Computed values

When Ca3InO (space group P6_3/mmc, hexagonal) is calculated with DFT (r2SCAN), the unit cell dimension a is 6.895 angstrom, the lattice parameter c is 5.801 angstrom, the crystal density is 3.491 g/cm^3, the mean nearest-neighbour distance is 2.592 angstrom and the smallest interatomic separation is 2.378 angstrom.
We ran DFT (r2SCAN) on a Se(Te) center in Ag3VTe4 (space group P-43m, cubic) (1 in 16) and found that its unit cell dimension a is 6.392 angstrom, its doped-site bond distance d_avg, averaged over the 4 nearest neighbours is 2.546 angstrom and its change in average atomic volume is -0.761 %.
We ran DFT (r2SCAN) on La2NiAu3Ge4 (space group P-4m2, tetragonal) and found that its unit cell dimension a is 4.366 angstrom and its lattice parameter c is 10.59 angstrom.
When a Mg(In) center in Cu3In (space group P6_3/mmc, hexagonal) (1 in 6) is calculated with DFT (r2SCAN), the unit cell dimension a is 5.426 angstrom, the lattice parameter c is 4.308 angstrom, the doped-site bond distance d_avg, averaged over the 12 nearest neighbours is 2.691 angstrom and the change in average atomic volume is -0.957 %.
We ran DFT (r2SCAN) on a Zn(Cu) center (site 2 of 2) in Tl3Cu3Ta2S8 (space group P1, triclinic) (1 in 6) and found that its unit cell dimension a is 5.609 angstrom, its b is 7.334 angstrom, its lattice parameter c is 10.24 angstrom, its doped-site bond distance d_avg, averaged over the 4 nearest neighbours is 2.352 angstrom and its change in average atomic volume is 0.112 %.
We ran DFT (r2SCAN) on Cu2ZnSnS3Se (space group P1) and found that its unit cell dimension a is 5.481 angstrom, its b is 5.485 angstrom and its lattice parameter c is 6.709 angstrom.
We ran DFT (r2SCAN) on a La(Sr) center in α-Sr2VO4 (1 in 10) and found that its unit cell dimension a is 3.801 angstrom, its lattice parameter c is 12.72 angstrom, its doped-site bond distance d_avg, averaged over the 9 nearest neighbours is 2.598 angstrom and its change in average atomic volume is 0.489 %.
When a Te(P) center (site 3 of 6) in ordered Ga0.75Al0.25P0.75As0.25 (space group Pmm2, orthorhombic) (1 in 12) is calculated with DFT (r2SCAN), the unit cell dimension a is 3.922 angstrom, the b is 3.937 angstrom, the lattice parameter c is 22.16 angstrom, the doped-site bond distance d_avg, averaged over the 4 nearest neighbours is 2.694 angstrom and the change in average atomic volume is 2.307 %.